First-principles data

hybrid DFT (HSE06) gives trigonal Ag<sub>2</sub>ZrF<sub>6</sub> (P-31m) (remark: doubtful) a hole effective mass m<sub>h</sub>* harmonically averaged over directions of 8.188 m_0.